Q: What does PW91 give for 2H-AlCuO2 in P63/mmc?
A: The energy relative to the R3m phase is -446.6 meV per atom.

Q: What does MEAM (force field) give for zinc-blende SiC?
A: The energy relative to the R3m phase is -4.48 meV per atom.

Q: What does rigid-ion Morse (force field) give for Mg3ZnO4 in Pm-3m?
A: The energy relative to the R3m phase is -51.28 meV per atom.

Task: estimate the TPSS result for TiSrO3 in Amm2 (remark: doubtful: it includes the strain energy of another functional's geometry).
Answer: energy relative to the R3m phase 0.24 meV per atom